{"formula": "bare Co(0001)", "case": "reaction Ru(EtCp)2 → C14H17Ru* + H* (by C-H scission; Ru(EtCp)2 = bis(ethylcyclopentadienyl)ruthenium) at a full inhibitor layer of butanal (bound by butanal → C4H7O* + ½ H2; 6.1 per nm²), 1.47 nm² cell", "xc": "r²SCAN+rVV10", "remark": "not checked against measurements; a structure isn't fully relaxed; from a constrained structure, not a true saddle; the inhibitors move aside, over an unknown barrier", "transition-state energy (relative to the separated reactants) [eV]": 3.85, "activation barrier (from the adsorbed state) [eV]": 4.36, "shift of the transition-state energy by the inhibitor (inhibited less uninhibited surface, each at its best site) [eV]": 4.46}